| Formula | Case | Theory | Remark | Result |
|---|---|---|---|---|
| dissociative electron attachment to gas-phase NbO(NH$_2$)$_3$ producing NbO(NH$_2$)$_2$⁻ and NH$_2$ | - | r²SCAN-D4//ωB97X-D3(BJ) | not checked against measurements; a structure keeps a stray imaginary mode | thermodynamic threshold energy at 0 K 3.44 eV |
| TiN(111), with a full layer of O in the places of the next N, and H on one O in three | reaction O-H* + Ru(tmm)(CO)3 → O-Ru(CO)3(tmm·H)* (Ru(tmm)(CO)3 = tricarbonyl(trimethylenemethane)ruthenium), 0.93 nm² cell | r²SCAN+rVV10 | - | r(H–C) for the bond formed, product structure 1.09 Å; r(Ru–O) for the bond formed, product structure 2.32 Å |